Calculated properties

crystal; space group; method; result
Y3Zn3Ge2; Cmcm; r2SCAN; "ε″ (interband, 0.5 eV) 44; ε″ (interband, 0.75 eV) 32; ε″ (interband, 1 eV) 18; ε″ (interband, 1.25 eV) 20; ε″ (interband, 1.5 eV) 20; ε″ (interband, 2 eV) 18"
Pt₂CaO₄; P4₂/mmc, #131; r2SCAN; "Bader partial charge averaged over Ca sites 1.61 e; Bader partial charge averaged over Pt sites 1.10 e; Bader partial charge averaged over O sites -0.95 e"
NbW2Mo8; C2/m; r2SCAN; Fermi-level DOS including spin-orbit effects 0.45 per eV per atom
ordered NaBa₀.₅Ca₀.₅Cl₃; R3, #146; r²SCAN+rVV10 shifted to the HSE06 gap; "direct-transition absorption onset at α = 1 × 10⁴ cm⁻¹ 6.80 eV; computed absorption threshold measured from the band-gap energy 0.07 eV; direct-transition absorption onset at α = 10 × 10⁴ cm⁻¹ 7.31 eV; direct optical absorption coefficient α at λ = 589 nm 0.00 per μm; photovoltaic efficiency limit of a 0.5 μm film from direct optical transitions 0.0 %"